DFT results

PBEsol predicts that the (110) facet of V4Fe5Ga (P4/mmm) (6.0 Å film) has a WF of 4.79 eV.
r2SCAN predicts that the (100) facet of IrPt4Pd3 (I4/mmm) (9.7 Å film) has a WF of 5.41 eV.
HSE06 gives the (11-20) facet of V4AuC2S (P-6m2) (4.5 Å film) a WF of 4.25 eV.
GAM predicts that the (001) facet of CaNi4Sn6 (I-42m) (9.4 Å film) has a WF of 4.31 eV.
HISS+SOC predicts that the (110) facet of MgYNiCu (F-43m) (6.9 Å film) has a WF of 3.24 eV.
r²SCAN+rVV10 gives the (010) facet of Hf3Pd2NiGaAl2 (Amm2) (6.1 Å film) a WF of 4.14 eV.
PBEsol predicts that a (001)-oriented film of FeNi2 (about 9 Å thick, with Mn for the outermost Fe) has a WF of 4.66 eV.
PBEsol predicts that the (110) facet of Cs2TcBr6 (Fm-3m) (14.8 Å film) has a WF of 5.32 eV.
PBEsol gives the (10-10) facet of FeCo3 (P-3m1) (4.2 Å film) a WF of 4.76 eV.
HSE03 gives the (11-20) facet of Hf3RhS6 (R-3) (6.1 Å film) a WF of 4.72 eV.
SG4 predicts that the (0001) facet of Pt2Au (P-3m1) (20.9 Å film) has a WF of 5.78 eV.
PBEsol predicts that the (11-20) facet of Sn3P4 (R-3m) (8.2 Å film) has a WF of 4.73 eV.